According to r2SCAN+rVV10, Ga₂Se₂S in Imm2, #44 has a Pugh's ratio B/G of 1.56, a longitudinal wave velocity of 3.90 km s⁻¹, a speed of sound (transverse waves) of 2.29 km s⁻¹, a Debye sound velocity vD of 2.54 km s⁻¹, a T_Debye of 264 K and a κL,min of 0.57 W/mK.

At the r2SCAN+rVV10 level, AlK₃Se₃ in P2₁/c, #14 shows a Pugh's ratio B/G of 2.43, a longitudinal wave velocity of 3.29 km s⁻¹, a speed of sound (transverse waves) of 1.69 km s⁻¹, a Debye sound velocity vD of 1.90 km s⁻¹, a T_Debye of 181 K and a κL,min of 0.38 W/mK.